Calculated properties

the reaction Cu(hfac)(vtms)(g) + 2 Al(CH3)3(g) → CuAl(s) + Al(hfac)(CH3)2(g) + vtms(g) + 1/2 CH3CCH(g) + 5/2 CH4(g), hfac: hexafluoroacetylacetonate, vtms: vinyltrimethylsilane, SiC5H12 by CCSD(T) with measured sublimation enthalpies and rev-vdW-DF2's formation energy of the solid → reaction enthalpy at 298 K -2.29 eV
the reaction Mo(N(CH3)2)4* → Mo(CH3NCH2)(N(CH3)2)3* + H* on Mo(321) precovered with 6.6 CO per nm², 1.67 nm² cell by rev-vdW-DF2 (remark: this method missed its lab check on clean surfaces' barriers) → apparent activation barrier, referenced to the gas-phase reactant -2.39 eV, change in transition-state energy from the clean surface, with both energies relative to the gas 1.44 eV
unmodified GaN (101̄0) surface, ordered monolayer of the sulfonic acid C8H18O3S (R-SO3H → RSO3* + H*, R = octyl, H* on a surface anion) by r2SCAN+rVV10 on rev-vdW-DF2 geometries (remark: not checked against measurements; a small difference, which magnifies errors) → differential reaction energy per molecule from 2.43 to 3.04 molecules/nm² (negative = favorable) -5.0 eV, differential reaction energy per molecule from 3.04 to 4.06 molecules/nm² (negative = favorable) -3.3 eV
SiH₂SiH₂ on the Si-terminated (110) surface of Mo₃Si precovered with 5.9 O/nm², periodic surface cell of 1.35 square nanometres by optB88-vdW//rev-vdW-DF2 (remark: the same calculation in rev-vdW-DF2 missed its lab check on clean surfaces; an adsorbate has partly split) → reaction energy of formation from gaseous SiH₄ and gaseous H₂ -1.23 eV, ΔΔE_ads vs. clean surface (positive = weaker binding) 0.27 eV
NbSi₂ in P6₂22, #180, tantalum diffusion by exchange with a vacancy, replacing niobium, with a niobium-site vacancy as its partner by optB86b-vdW on r2SCAN geometries (remark: not checked against measurements) → solute–vacancy binding energy (positive = attractive) 0.00 eV
third transition state in the aqueous cleavage of the Ge-Ge bond of Ge(GeH3)(OH)F-GeH3 (a cluster model of germanium) by HF, 3 further explicit waters, etchant at 1 mol/L, associative path; at this point: H transfer by ωB97M-V/SMD//B3LYP-D4 → IAO net charge q(Ge) of the central atom 1.44 e, IAO atomic charge on the departing Ge atom -0.19 e
(0001) plane of low quartz (α-SiO₂) with a silanol number of 9.7 OH/nm² (all geminal), ordered monolayer of the aminosilane C11H19NSi (O-H* + R-SiMe2(NMe2) → O-SiMe2R* + HNMe2, R = benzyl) by rev-vdW-DF2 (remark: not checked against measurements; a small difference, which magnifies errors) → differential reaction energy per molecule from 1.95 to 2.44 molecules/nm² (negative = favorable) -1.0 eV, differential reaction energy per molecule from 2.44 to 3.25 molecules/nm² (negative = favorable) 1.0 eV
amorphous Ga2O3, O atom (bonded to 3 Ga; 3.44 Å from the defect) at an O vacancy (charge 0; the missing O was bonded to 3 Ga; nearest metals Ga at 1.6 Å, Ga at 1.8 Å, Ga at 2.1 Å, Ga at 3.1 Å and Ga at 3.3 Å) by r²SCAN (remark: not checked against measurements; a learned potential made the glass; with the core hole its sign may differ) → initial-state O 1s core-level shift (CLS) from the mean O binding energy in the defect-free film 0.41 eV, defect-induced initial-state shift in the O 1s binding energy of the same atom 0.18 eV
hydroxylated α-Al₂O₃(0001) slab carrying 15.3 bridging OH groups per square nanometre, reaction O-H* + Nb(OEt)5 → O-Nb(OEt)4* + EtOH (first ligand exchange), computational cell spanning 1.37 nm^2 by HSE06-D3(BJ)//r2SCAN+rVV10 (remark: not checked against measurements) → ΔE_ads of the pre-reaction complex (negative when bound) -2.08 eV, reaction energy with reactants and products at infinite separation -0.68 eV, energy of reaction ΔE_r at the most favourable site studied (reactants and products both separated) -1.39 eV, relative energy of the adsorbed product state before desorption (separated reactants = 0) -2.10 eV, gaseous product desorption energy 1.42 eV
the first transition state in the aqueous cleavage of the Si-H bond of Si-H on the dimer of a nine-atom cage cut from Si(100) and capped with H (a cluster model of silicon) by NH2O⁻, 3 further explicit waters, etchant at 1 mol/L, associative path; at this point: Si-O forms by ωB97M-V/SMD//B3LYP-D4 → Si–H(leaving group) Wiberg bond index 0.93, IAO net charge q(Si) of the central atom 0.17 e, IAO atomic charge on the departing H atom -0.10 e, bond order (Wiberg) of the nascent Si–O bond 0.12
a-InGaZnO₄ (cooling rate 270 K/ps), O atom (bonded to 2 Ga and 1 Zn; 2.63 Å from the defect) at an O vacancy with one H 4.6 Å away (charge +1; as H on metal; the missing O was bonded to 1 In and 3 Zn; the metals nearest to the vacant site are Zn at 1.9 Å, Zn at 2.3 Å, In at 2.6 Å, Zn at 2.9 Å and Ga at 3.2 Å) by LAK on r2SCAN geometries (remark: such values missed their lab check; a learned potential made the glass; includes a lasting rearrangement of the glass) → C_Q (e²qQ/h) of ¹⁷O 5.63 MHz
2H-MoS2 (P63/mmc) with I on 6.25% of the S sites (2.3×10²¹ cm⁻³), bulk layered crystal, periodic array of neutral dopants, at the undoped r2SCAN+rVV10 lattice by r2SCAN+rVV10 (remark: not checked against measurements) → mean lattice strain Δa/a on cell relaxation 1.247 %, lattice strain Δc/c₀ at zero stress 2.719 %, basal-plane strain upon cell relaxation 0.511 %, linear lattice strain per unit dopant concentration 5.41 Å³, calculated bandgap shift caused solely by the dopants' lattice strain 0.137 eV
reaction NiCp(NO)* → Ni(NO)* + (Cp)* on Si-terminated NiSi2(111) precovered with 2.6 N(CH3)2 per nm², periodic surface cell of 1.15 square nanometres by optB88-vdW//rev-vdW-DF2 (remark: the same calculation in rev-vdW-DF2 missed its lab check on clean surfaces' barriers) → E_TS − E_IS, with the adsorbed reactant as initial state 0.42 eV, apparent activation barrier, referenced to the gas-phase reactant -1.06 eV, change in transition-state energy from the clean surface, with both energies relative to the gas 0.37 eV
H interstitial near the interface of SiO₂ and Si₀.₇₅Ge₀.₂₅(110) strained to Si, within amorphous SiO₂, 0.4 Å off interface 1, attached to 1 Si in charge state q = +1, to 1 Si in charge state q = -1 by TASK (remark: one site in one model; a metastable level in HSE06; the same calculation in HSE06 missed its lab check) → (+1/0) charge transition level above the VBM of Si₀.₇₅Ge₀.₂₅ 0.67 eV
lone antimony adatom on the graphene surface by r2SCAN+rVV10 (remark: not checked against measurements) → ΔE_ads from the free atom (negative = exothermic) -0.167 eV
Ta2C in P-3m1, Au on Ta's site by optB86b-vdW on r2SCAN geometries (remark: not checked against measurements) → dissolution energy of Au with elemental bulk Au and Ta as reference states 3.38 eV
gas-phase dissociative ionization e⁻ + YCl3(py) → YCl2(py)⁺ (rearranged) + Cl + 2 e⁻, py: pyridine by B2GP-PLYP-D3(BJ)//ωB97X-D3(BJ) (remark: not checked against measurements) → 0 K thermochemical limit for the reaction 10.87 eV
hydroxylated monoclinic HfO2(001), with 7.6 bridging OH per nm², ordered monolayer of the aminosilane C12H29NSi (O-H* + R-SiMe2(NMe2) → O-SiMe2R* + HNMe2, R = octyl), 2.53 molecules per nm², 2 per cell by r2SCAN+rVV10 on rev-vdW-DF2 geometries (remark: not checked against measurements) → monolayer formation energy per molecule from the uncoated substrate and the vapor (negative values favorable) -1.35 eV
HCOOH on ruthenium(0001) with a chd precoverage of 1.9 per nm², 1.59 nm² cell, chd: 1,3-cyclohexadiene by r2SCAN+rVV10//rev-vdW-DF2 (remark: the same calculation in rev-vdW-DF2 missed its lab check on clean surfaces; the clean surface's cell may differ in width) → ΔΔE_ads vs. clean surface (positive = weaker binding) 0.22 eV
W in Im3̄m, #229, iridium diffusion by exchange with a vacancy, replacing tungsten, with a tungsten-site vacancy as its partner by PBEsol on r2SCAN geometries (remark: the same calculation in r2SCAN missed its lab check on differences between solutes) → E_a for diffusion, equilibrium c_v 4.36 eV, Q at fixed vacancy concentration 0.95 eV
wurtzite AlN in P63mc, Si on Al's site next to Ti on Al's site, charge +1, spin 1/2, about C1 symmetry, nucleus: Ti with 4 N at 1.95 to 2.06 Å, part of the defect and with the most spin by HSE06 → atomic spin population (Voronoi partitioning) 0.874 electrons, PAW-sphere s spin population of the atom 0.007 electrons, p-projected spin magnetization within the atom's PAW sphere 0.006 electrons, d-orbital spin population in the atom's PAW sphere 0.825 electrons
Ni₃Al in Pm3̄m, #221, I bound to the Ni vacancy, I coordination: 11 Ni + 1 Al, one Al shifted from Al site to Ni site, includes vacancy creation, reference states: gaseous I2 for I, pure element for removed Ni by PBEsol on rescaled r2SCAN geometries (remark: not checked against measurements; run without spin, though r2SCAN would give the crystal moments) → energy of solution ΔE_sol (ZPE not included) 2.38 eV, energy of solution corrected for zero-point vibrations using r2SCAN frequencies 2.40 eV
vapor-phase ligand metathesis of MoBr₄ with AlI₃ giving MoBr₃I and AlBrI₂ by r2SCAN-D4//ωB97X-D3(BJ) (remark: not checked against measurements) → enthalpy of reaction at 298 K -10.3 kJ/mol
the aqueous cleavage of the Zr-N bond of Zr(OH)3-NHZr(OH)3 (a cluster model of the oxidised surface of a nitride of Zr) by HF with H3O⁺, 3 further explicit waters, etchant at 1 mol/L, its parts already together, a path on which the metal first binds the new group by ωB97M-V/SMD//B3LYP-D4 (remark: this method missed its lab check; includes the metal's uptake of water; the metal may hold too few waters; forms with a further bridge, which can be much lower, were left out) → free energy of the pre-reaction complex with respect to the isolated reactants at 25 °C -206.7 kJ/mol, Gibbs energy change from the separated reactants to transition state 2 (Zr–N bond scission accompanied by 2 hydrogen transfers) at 25 °C -197.3 kJ/mol, Gibbs free energy change from the separated reactants to the product complex at 25 °C -321.9 kJ/mol